Nb5Si4 (space group #193)
functional: HISS
density of states within about 0.4 eV of the Fermi level: 0.396 states/eV per atom

Cs2VF4 (space group #139), Cl substitutional on F (Cl_F) (next to 1 V), 1 in 20
functional: DD-RSH-CAM
remark: not the ground state
theoretical widest gap near the Fermi level: 6.556 eV
theoretical gap between filled and empty levels: 6.556 eV
net spin moment of the cell: 15 μB
largest spin moment on one atom: 2.492 μB

Y2CuAl3 (space group P63/mmc)
functional: SevenNet-l3i5 (machine-learned potential)
shear modulus (Hill average): 31.06 GPa
Young's modulus (Hill average): 81.73 GPa
elastic constant C11: 112.0 GPa
elastic constant C12: 53.66 GPa
elastic constant C13: 50.67 GPa
elastic constant C33: 131.9 GPa

Li5ZnCu (space group #5)
functional: HSE06
volume: 15.8 Å³/atom

WCo4Al (space group P-3m1)
functional: HSE06
remark: doubtful: it includes the strain energy of another functional's geometry
energy of formation: -0.01 eV/atom

NbW (110) (space group #129), 11.2 Å film
functional: MS1
remark: doubtful: it includes the strain energy of another functional's geometry
surface energy: 3.64 J/m2

Sr3Pd4Sn7 (space group #2), neutral Sn-site vacancy (V_Sn) (5-fold site), 28-atom cell
functional: r²SCAN+SOC
density of states within about 0.4 eV of the Fermi level: 0.424 states/eV per atom

BaMnN3 (space group #63)
functional: PBEsol
lattice constant a: 4.167 Å
lattice constant b: 12.28 Å
lattice constant c: 5.583 Å
density: 5.448 g/cm³
mean distance to the nearest neighbour: 1.768 Å
shortest distance between two atoms: 1.260 Å